First-principles data

| formula | method | result |
|---|---|---|
| AlAs0.5Sb0.5/In0.4375Ga0.5625As heterostructure, coherently strained to (001)-oriented In0.4375Ga0.5625As | HSE06+SOC | conduction band offset E_c(In0.4375Ga0.5625As) − E_c(AlAs0.5Sb0.5) -0.793 eV; valence band offset E_v(AlAs0.5Sb0.5) − E_v(In0.4375Ga0.5625As) -0.001 eV; calculated band gap E_g of AlAs0.5Sb0.5 1.504 eV; calculated band gap E_g of In0.4375Ga0.5625As 0.710 eV |
| In0.3125Al0.4375Ga0.25P/GaAs on GaAs(001) | HSE06+SOC | conduction band offset E_c(GaAs) − E_c(In0.3125Al0.4375Ga0.25P) -0.076 eV; valence band offset E_v(In0.3125Al0.4375Ga0.25P) − E_v(GaAs) -0.678 eV; calculated band gap E_g of In0.3125Al0.4375Ga0.25P 2.058 eV; calculated band gap E_g of GaAs 1.304 eV |
| InAs/In0.25Ga0.75Sb heterostructure, coherently strained to (001)-oriented InAs | HSE06+SOC | conduction band offset E_c(In0.25Ga0.75Sb) − E_c(InAs) 0.801 eV; valence band offset E_v(InAs) − E_v(In0.25Ga0.75Sb) -0.690 eV; calculated band gap E_g of InAs 0.300 eV; calculated band gap E_g of In0.25Ga0.75Sb 0.411 eV |
| Si0.9375Ge0.0625/Si0.75Ge0.25 on Si0.9375Ge0.0625(001) | HSE06+SOC | conduction band offset E_c(Si0.75Ge0.25) − E_c(Si0.9375Ge0.0625) 0.068 eV; valence band offset E_v(Si0.9375Ge0.0625) − E_v(Si0.75Ge0.25) -0.198 eV; calculated band gap E_g of Si0.9375Ge0.0625 1.094 eV; calculated band gap E_g of Si0.75Ge0.25 0.964 eV |
| InAs0.8125Sb0.1875/Al0.8125Ga0.1875Sb on Al0.4375Ga0.5625Sb(001) | HSE06+SOC | conduction band offset E_c(Al0.8125Ga0.1875Sb) − E_c(InAs0.8125Sb0.1875) 1.353 eV; valence band offset E_v(InAs0.8125Sb0.1875) − E_v(Al0.8125Ga0.1875Sb) -0.053 eV; calculated band gap E_g of InAs0.8125Sb0.1875 0.109 eV; calculated band gap E_g of Al0.8125Ga0.1875Sb 1.409 eV |
| Zn0.5Mg0.5S/Zn0.875Cd0.125S0.625Te0.375 heterostructure, coherently strained to (110)-oriented Zn0.5Mg0.5S | HSE06+SOC | conduction band offset E_c(Zn0.875Cd0.125S0.625Te0.375) − E_c(Zn0.5Mg0.5S) -0.174 eV; valence band offset E_v(Zn0.5Mg0.5S) − E_v(Zn0.875Cd0.125S0.625Te0.375) -1.673 eV; calculated band gap E_g of Zn0.5Mg0.5S 3.880 eV; calculated band gap E_g of Zn0.875Cd0.125S0.625Te0.375 2.033 eV |
| β-Al0.5Ga1.5O3/β-Al1.5Ga0.5O3 on β-Al0.5Ga1.5O3(−201) | a dielectric-dependent hybrid+SOC | conduction band offset E_c(β-Al1.5Ga0.5O3) − E_c(β-Al0.5Ga1.5O3) 0.887 eV; calculated band gap E_g of β-Al0.5Ga1.5O3 5.554 eV; calculated band gap E_g of β-Al1.5Ga0.5O3 6.791 eV |
| Cd0.25Zn0.75O/ZnO heterostructure, coherently strained to (0001)-oriented ZnO | HSE06+SOC | conduction band offset E_c(ZnO) − E_c(Cd0.25Zn0.75O) 0.550 eV; calculated band gap E_g of Cd0.25Zn0.75O 1.862 eV; calculated band gap E_g of ZnO 2.472 eV |